Simulation summary

rev-vdW-DF2//r2SCAN+rVV10 predicts that the reaction Hf(NMe2)4 → C8H23HfN4* + H* (by C-H scission; Hf(NMe2)4 = tetrakis(dimethylamido)hafnium) at a full inhibitor layer of hexafluoroacetylacetone (enol) (bound by Hhfac → C5HO2F6* + ½ H2; 2.0 per nm²) on bare W(110) (1.48 nm² cell) (remark: not checked against measurements; the inhibitors move aside, over an unknown barrier) has an E$_{TS}$ relative to the separated reactants of -0.31 eV, an activation barrier relative to the adsorbed state of 0.53 eV and a transition-state energy difference between the inhibited and uninhibited surfaces (inhibited − uninhibited, each at its best site) of 2.73 eV. optB88-vdW//r2SCAN+rVV10 predicts that the reaction Ru(EtCp)2 → Ru(EtCp)* + EtCp* (Ru(EtCp)2 = bis(ethylcyclopentadienyl)ruthenium) on (2×2) oxygen-covered Ru(0001) surface (¼ ML in threefold hcp sites) (1.01 nm² cell) (remark: r2SCAN+rVV10 missed its lab check on barriers; a structure isn't fully relaxed; the saddle may be that of another motion) has an E$_{TS}$ relative to the separated reactants of 0.41 eV. optB88-vdW//r2SCAN+rVV10 gives the reaction RuO4 → RuO3* + O* at a full inhibitor layer of methanethiol (bound by MeSH → CH3S* + ½ H2; 6.1 per nm²), less one molecule per cell, on bare Cu(111) (1.48 nm² cell) (remark: not checked against measurements; an unconfirmed saddle; the inhibitors move aside, over an unknown barrier) an E$_{TS}$ relative to the separated reactants of -1.46 eV, an activation barrier relative to the adsorbed state of 0.93 eV and a transition-state energy difference between the inhibited and uninhibited surfaces (inhibited − uninhibited, each at its best site) of 0.44 eV. rev-vdW-DF2 on r2SCAN+rVV10 geometries gives the reaction Si-O + HF → Si-F + H-O of one molecule with one Si-O bond in amorphous SiO2 of low density (at one 1.62 Å bond picked as typical, with the attacked Si bonded to 4 O, and the leaving O to 2 Si at an angle of 125° to the bond) (remark: barely checked against measurements; the glass is a bond-switching model; probably about 0.2 eV too low, to judge by coupled cluster on molecules; the attacked bond doesn't fully break) a transition-state energy relative to the gas-phase molecule and pristine glass of 0.92 eV and an activation energy relative to the molecule's lowest-energy state next to the bond of 0.97 eV. rev-vdW-DF2//r2SCAN+rVV10 predicts that the reaction [C5H7O2]* + Ru(dmpd)2 → dmpd* + [C5H7O2]Ru(dmpd) (Ru(dmpd)2 = bis(2,4-dimethylpentadienyl)ruthenium) at a full inhibitor layer of acetylacetone (enol) (bound by Hacac + NH2* → C5H7O2* + NH3; 3.4 per nm²) on amorphous Si$_{3}$N$_{4}$ surface with 4.3 NH$_{2}$ nm⁻² and 4.3 NH nm⁻² (1.16 nm² cell) (remark: not checked against measurements; from a constrained structure, not a true saddle; its edge-sharing tetrahedra may be unusually reactive; one patch of a glass that a learned potential made; the slab has a lower form) has an E$_{TS}$ relative to the separated reactants of 7.21 eV and an activation barrier relative to the adsorbed state of 7.83 eV. HSE06-D3(BJ)//r2SCAN+rVV10 gives the reaction [C6H13S]* + Mo(CO)6 → [C6H13S]Mo(CO)5* + CO at a full inhibitor layer of hexanethiol (bound by HexSH + OH* → C6H13S* + H2O; 4.5 per nm²) on a-Al$_{2}$O$_{3}$ (7.2 OH/nm²) (1.11 nm² cell) (remark: not checked against measurements; from a constrained structure, not a true saddle; one patch of a glass that a learned potential made; the slab has a lower form) an E$_{TS}$ relative to the separated reactants of 2.76 eV and an activation barrier relative to the adsorbed state of 3.25 eV. r2SCAN+rVV10 gives the reaction [C4H9S]* + HfCl4 → Cl* + [C4H9S]HfCl3 at a full inhibitor layer of butanethiol (bound by BuSH + OH* → C4H9S* + H2O; 3.3 per nm²), less one molecule per cell, on amorphous HfO2 with 6.7 OH per nm² (1.19 nm² cell) (remark: not checked against measurements; from a constrained structure, not a true saddle; one patch of a glass that a learned potential made; the constraint may raise the top) an E$_{TS}$ relative to the separated reactants of -1.04 eV and an activation barrier relative to the adsorbed state of 0.67 eV.